First-principles data

formula, symmetry, system, functional, remark, result
monoclinic hafnium(IV) oxide, -, "complex formed by a titanium atom occupying a hafnium lattice site and an oxygen vacancy defect (Ti(Hf)–v(O)), charge -2, spin 1, on the O site with 4 Hf at a mean 2.20 Å, about C1 symmetry, nucleus: Hf with 6 O at 2.03 to 2.26 Å, 3.41 Å from the atom with the most spin", r2SCAN on HSE06 geometries, -, spin density integrated over the atom's Voronoi cell 0.026 electrons
diamond cubic elemental silicon, -, "complex formed by a lattice vacancy and oxygen at an interstitial site (v(Si)–O(i)), charge +1, spin 1/2, about C2v symmetry, nucleus: Si with 4 Si at 2.35 Å, 3.86 Å from the atom with the most spin, mean of 2 alike", DD-PBE0 on HSE06 geometries, -, spin density integrated over the atom's Voronoi cell 0.002 electrons
beta-trisilicon tetranitride, -, "manganese atom occupying a silicon lattice site (Mn(Si)), charge 0, spin 3/2, about Cs symmetry, nucleus: Si with 4 N at 1.72 to 1.74 Å, 3.07 Å from the atom with the most spin", DD-PBE0 on HSE06 geometries, -, spin density integrated over the atom's Voronoi cell 0.009 electrons
4H-carborundum, -, "nickel atom occupying a silicon lattice site (Ni(Si)), 4H polytype, charge -1, spin 3/2, on the hexagonal site of Si, about C3v symmetry, nucleus: Si with 4 C at 1.88 to 1.89 Å, 6.17 Å from the atom with the most spin, mean of 3 alike", HSE06 hybrid DFT, -, spin density integrated over the atom's Voronoi cell 0.002 electrons; p-projected spin magnetization within the atom's PAW sphere 0.001 electrons
anatase (titanium(IV) oxide), -, "tin atom occupying a titanium lattice site (Sn(Ti)), charge +1, spin 1/2, about C2v symmetry, nucleus: Sn with 6 O at 2.00 to 2.19 Å, part of the defect, 2.19 Å from the atom with the most spin", HSE06 hybrid DFT, -, spin density integrated over the atom's Voronoi cell -0.004 electrons; PAW-sphere s spin population of the atom -0.003 electrons; p-projected spin magnetization within the atom's PAW sphere -0.005 electrons; atomic d spin population ρd (PAW sphere) -0.001 electrons; atomic f spin population ρf (PAW sphere) 0.001 electrons
zincblende Si0.5Ge0.5, "F-43m, #216", "germanium interstitial (Ge(i)), an ordered alloy, charge +1, spin 1/2, about Cs symmetry, nucleus: Ge with 4 Ge at 2.44 to 2.60 Å and 1 Si at 2.47 Å, part of the defect, 2.47 Å from the atom with the most spin", PBEsol on HSE06 geometries, this charge is never the stable one, spin density integrated over the atom's Voronoi cell 0.037 electrons
alpha-quartz silicon(IV) oxide, "P3_221, #154", "nitrogen at an interstitial site (N(i)), charge 0, spin 1/2, about C1 symmetry, nucleus: Si with 4 O at 1.61 to 1.62 Å, 2.74 Å from the atom with the most spin", DD-PBE0 on HSE06 geometries, -, spin density integrated over the atom's Voronoi cell 0.001 electrons